Task: estimate the BLYP result for MoWB (P4/mbm) (1 + 1 superlattice) (remark: doubtful: it includes the strain energy of another functional's geometry).
Answer: formation energy -0.2 eV atom⁻¹

Task: estimate the GGA-PBEsol result for V10PtRh (Pmma, No. 51) (SL with (m, n) = (2, 2)).
Answer: electronic density of states near the Fermi level (within about 0.4 eV) 0.854 states/eV per atom